Calculated properties

Task: estimate the DFT-PBEsol result for Ag_Li^{0} in LiRaAgAs2 [I-4m2, No. 119] (25 atoms per supercell, pure elements as reference).
Answer: defect formation enthalpy ΔH_f 1.1 eV

Q: What does DFT-PBEsol give for a neutral Rh vacancy (next to 8 Pt and 4 Rh) in Rh3Pt5 [C2] (32-atom cell, Rh-rich)?
A: The defect formation enthalpy ΔH_f is 1.1 eV.

Q: What does DFT-HSE06 give for Sn_i^{0} in Sr5Sn3 [Fmmm, No. 69] (tin-rich, 32 atoms/cell) (remark: doubtful: it includes the strain energy of another functional's geometry)?
A: The defect formation enthalpy ΔH_f is 0.5 eV.

Q: What does N12 give for V_S^{0} (site 1 of 3) in Zn6S5Se [C222, No. 21] (24 atoms per supercell, pure elements as reference) (remark: doubtful: it includes the strain energy of another functional's geometry)?
A: The defect formation enthalpy ΔH_f is 3.9 eV.

Q: What does OFR2 give for V_Sr^{0} in SrZr2Pt2 [I4/mmm, No. 139] (25 atoms per supercell, pure elements as reference) (remark: doubtful: it includes the strain energy of another functional's geometry)?
A: The defect formation enthalpy ΔH_f is 2.6 eV.

Q: What does DFT (LDA) give for a neutral Zr vacancy in Zr2TiS6 [P-3m1] (36-atom cell, from the pure elements) (remark: doubtful: it includes the strain energy of another functional's geometry)?
A: The defect formation enthalpy ΔH_f is 9.3 eV.

Q: What does DFT-r2SCAN give for N_i^{0} in MnRhAsO [P4/nmm, No. 129] (32 atoms per supercell, pure elements as reference)?
A: The defect formation enthalpy ΔH_f is 2.8 eV.

Q: What does DFT-HSE06 give for Sn_Te^{0} (next to 2 Hg, 1 Pb and 3 Sn) in Pb2Sn3HgTe6 [P-1, No. 2] (36 atoms per supercell, pure elements as reference) (remark: doubtful: it includes the strain energy of another functional's geometry)?
A: The defect formation enthalpy ΔH_f is 0.9 eV.

Task: estimate the DFT-PBEsol result for V_Ga^{0} (site 3 of 3) in Ni4AuGa3 [P4/mmm, No. 123] (32 atoms per supercell, pure elements as reference).
Answer: defect formation enthalpy ΔH_f 1.7 eV

Q: What does DFT-HSE06 give for Pd_i^{0} in PbPdF4 [I4/mcm, No. 140] (24 atoms per supercell, pure elements as reference)?
A: The defect formation enthalpy ΔH_f is 2.2 eV.

Q: What does vdW-DF-cx give for a neutral B interstitial in TiTaCN [R3m] (28-atom cell, from the pure elements) (remark: doubtful: it includes the strain energy of another functional's geometry)?
A: The defect formation enthalpy ΔH_f is 3.5 eV.

Q: What does DFT-PBEsol give for Ni_Fe^{0} in Fe4Pt4Ni5 [P-1, No. 2] (26 atoms per supercell, pure elements as reference) (remark: doubtful: it relaxed to a cell whose proportions differ from the given one's by over 8%)?
A: The defect formation enthalpy ΔH_f is 0.1 eV.